Formula  Space group  Case  Method  Result
BaSr₄  No. 166  neutral strontium monovacancy (V_Sr) (next to 12 Sr), calculated in a cell of 35 atoms  optB88-vdW  D(E) averaged from about 0.4 eV below to about 0.4 eV above EF 1.299 states/eV per atom
Ta4CN  P-3m1  Zr substituting for Ta (next to 3 C), 1 in 16  DFT (r2SCAN)  D(E) averaged from about 0.4 eV below to about 0.4 eV above EF 0.321 states/eV per atom
Mn4Sb3As  P-6m2  -  PET-OMat-S (machine-learned potential)  volume per atom 19.1 Å³/atom
MgMnMo₂N₄  No. 164  carbon incorporated on the nitrogen sublattice (C_N) (next to 3 Mn and 3 Mo), 25% C-doped  DFT (PBEsol)  D(E) averaged from about 0.4 eV below to about 0.4 eV above EF 0.329 states/eV per atom; spin polarization near the Fermi level -5.69 %; net spin magnetic moment per cell 1.925 μB; largest on-site spin moment 1.753 μB